DFT results

InAlN₂ (space group #33) was studied in HSE06, where its n-type Fermi surface complexity factor Nv*K* from HSE06 equals 1, its minimum eigenvalue of the electron effective mass tensor at the HSE06 level equals 0.23 m0, its largest principal electron effective mass (HSE06) equals 0.26 m0, its minimum vertical separation between the two lowest conduction bands near the CBM (HSE06) equals 2.62 eV, its assured HSE06 conduction-band complexity factor equals 1 and its assured conduction-band density of states effective mass at the HSE06 level equals 0.23 m0.